Formula  Case  Theory  Remark  Result
amorphous SiO<sub>2</sub> surface with 4.1 OH nm⁻²  etch step (*O)3SiF + HF(g) + HF(g) → (*O)2SiF2 + *OH + HF(g) (HF breaking the Si-O back bond, with a second HF as the proton's relay), at a site where one Si atom starts bonded to F at 1.59, O at 1.60, O at 1.62, O at 1.63 Å, 1.45 nm² cell  r2SCAN+rVV10  one patch of a glass that a learned potential made; one site of one small amorphous model; the reference surface relaxed to a lower form; the surface is metastable, as it has a lower form  interatomic Si-F distance in the activated complex (bond made by the reaction) 1.90 angstrom; interatomic F-H distance in the activated complex (bond made by the reaction) 1.15 angstrom; interatomic O-H distance in the activated complex (bond made by the reaction) 1.18 angstrom; F-H distance at the transition state, a bond that the reaction breaks, shorter of two 1.14 angstrom; F-H interatomic distance at the saddle point, longer of two bonds the reaction breaks 1.16 angstrom; Si-O separation at the saddle point (bond broken in the reaction) 1.77 angstrom
the asymmetric 50.1° grain boundary (2 -3 0)/(-2 8 -7) (Σ39) in CsCl-type IrAl  -  r2SCAN  -  excess volume divided by interface area, δV 0.48 angstrom; minimum Al-Al distance 2.45 angstrom; minimum Al–Ir separation 2.34 angstrom; minimum Ir-Ir distance 2.67 angstrom